Mg2Cd5S7 in R3m was studied in r²SCAN, where its atomic volume equals 24.6 Å³/atom.